Computed values

Compound, Space group, Case, Theory, Remark, Result
an intermediate of the gas-phase insertion MoO2I2 + SiF2 → MoO2(SiF2I)I, -, "singlet, with both the old and the new bonds", PBE0-D3(BJ)//ωB97X-D3(BJ), not checked against measurements, enthalpy at 298 K relative to the separated reactants -86.7 kJ/mol
cyclo-C(CHCH₃)CHCHCHCH adsorbed on Rh(111), -, -, rev-vdW-DF2, this method missed its lab check on binding energies, harmonic free energy of adsorption at 10 Pa (200 °C) -2.18 eV; harmonic free energy of adsorption at 10 Pa (300 °C) -1.87 eV; harmonic free energy of adsorption at 10 Pa (400 °C) -1.57 eV
HfZrO4, Pc, "C on O's site next to a vacancy of O, polar orthorhombic phase, Hf and Zr in alternate (001) planes, charge -1, spin 1/2, on the O site with 1 Hf and 2 Zr at a mean 2.11 Å and the O site with 2 Hf and 2 Zr at a mean 2.19 Å, about C1 symmetry, nucleus: Hf with 6 O at 2.09 to 2.29 Å and 1 C at 2.15 Å, 6.14 Å from the atom with the most spin", HSE06 hybrid DFT, this charge is never the stable one; the isotropic part lacks core polarization, isotropic ¹⁷⁷Hf hyperfine coupling a 40.7 MHz; axial ¹⁷⁷Hf hyperfine coupling b (A∥ = a + 2b) 1.44 MHz
"Ru (0001), bare", -, "pentakis(dimethylamido)tantalum adsorbed on a full inhibitor layer of aniline (bound by aniline → C6H6N* + ½ H2; 1.9 per nm²), less one molecule per cell,, lateral cell area: 1.57 nm²", optB88-vdW//r2SCAN+rVV10, not checked against measurements, molecular adsorption energy (negative if bound) -1.37 eV
amorphous InGaZnO4 of low density (4.75 g/cm³), -, "O atom (bonded to 1 In and 2 Ga; 2.85 Å from the defect) at an O vacancy holding one H (charge +1; as H on metal; the missing O was bonded to 1 In, 2 Ga and 1 Zn; nearest metals Ga at 1.9 Å, Ga at 2.2 Å, In at 2.3 Å, Zn at 2.5 Å and Ga at 3.0 Å)", HSE06 on r2SCAN geometries, such values missed their lab check; a learned potential made the glass, quadrupole coupling C_Q of ¹⁷O 5.41 MHz
C2/m β-Ga₂O₃ as a free-standing (2̄01) film of 6 cation layers, -, "indices based on a 12.2 × 3.0 × 5.8 Å unit cell, 2×1 supercell, coverage of 1 NH₃ per 45 Å² on each side", r2SCAN+rVV10, not checked against measurements, surface stress along the cell's 6.08 Å edge (positive if tensile) 2.08 N/m; surface stress perpendicular to the cell's 6.08 Å edge (positive if tensile) -1.44 N/m; magnitude of the shear surface stress along the cell's 6.08 Å edge 0.02 N/m
the gas-phase ligand exchange IrF6 + Al(C2H5)3 → Ir(C2H5)F5 + Al(C2H5)2F, -, -, ωB97M-V//ωB97X-D3(BJ), not checked against measurements; strong spin-orbit coupling is left out, "transition-state enthalpy at 298 K (relative to the separated reactants, quartet path, step 1 of 2) -260.5 kJ/mol"
3C-SiC, F4̄3m, Al in an interstitial position (Alᵢ), DD-RSH-CAM, this charge state isn't settled, "distance from the Al atom to its nearest neighbour, C (charge +3) 1.89 Å; distance from the Al atom to its nearest neighbour, C (charge +2) 1.89 Å; distance from the Al atom to its nearest neighbour, C (charge +1) 1.89 Å"
a-Al₂O₃ slab with 7.2 surface OH per nm², -, "reaction O-[C3H9Si]* + MoO2Cl2 → O-MoOCl2(O[C3H9Si])* at a full inhibitor layer of hexamethyldisilazane (bound by SiMe3(NHSiMe3) + H* → SiC3H9* + SiC3H11N; 2.7 per nm²), surface cell area 1.11 nm², p = 10 Pa", transition-state theory on HSE06-D3(BJ)//r2SCAN+rVV10, "not checked against measurements; one patch of a glass that a learned potential made; the product can fall back, so it assumes a further step that takes 1 s; the slab has a lower form; with estimated vibrations", "log10 of the net rate per site in s⁻¹, ignoring competing reactions (250 °C) -9.6; log10 of the net rate per site in s⁻¹, ignoring competing reactions (400 °C) -9.8; log10 of the net rate per site in s⁻¹, ignoring competing reactions (550 °C) -10.4"
"hydroxylated anatase TiO2(001), with 4.7 terminal OH per nm²", -, "O atom (in C4H13N2OTi; bonded to H and Ti; accepting an H bond from O) of the adsorbed product of the step O-Ti(NMe2)3* + H2O → O-Ti(NMe2)2(OH)* + HNMe2 (earlier: Ti(NMe2)4 binds at O-H and loses NMe2 as HNMe2), coverage 0.78 per nm²", HSE06 ΔSCF on r2SCAN+rVV10 geometries, not checked against measurements; the real surface's full reconstruction is left out; the product may have lower forms, core-level O 1s binding-energy shift (relative to O bonded to 2 H in gaseous H2O) -3.01 eV
β-Si₃N₄(0001) covered with NH₂ (6.0 nm⁻²) and NH (6.0 nm⁻²), -, "band of the symmetric N-H stretch of hydrogen-bonded NH2 bonded to Si (one mode per cell) at the reacting site after the step N-H* + MoF6 → N-MoF5* + HF, lateral cell size 1.5 nm²", r2SCAN+rVV10, such values missed their lab check in r2SCAN+rVV10; the product may have lower forms, harmonic wavenumber 3487 cm-1; harmonic wavenumber with D in place of H 2522 cm-1
Pca2_1 HfO₂ (111) slab in vacuum (6 cation layers), -, "without surface passivation, polar axis along [001]", r2SCAN+rVV10, this method missed its lab check, change from the bulk in the spacing between cation layers 1 and 2 (counted from the polarization's positive face) 0.2 %; change from the bulk in the spacing between cation layers 2 and 3 (counted from the polarization's positive face) 0.7 %; change from the bulk in the spacing between cation layers 3 and 4 (counted from the polarization's positive face) 0.7 %; change from the bulk in the spacing between cation layers 4 and 5 (counted from the polarization's positive face) 0.6 %; change from the bulk in the spacing between cation layers 5 and 6 (counted from the polarization's positive face) 0.2 %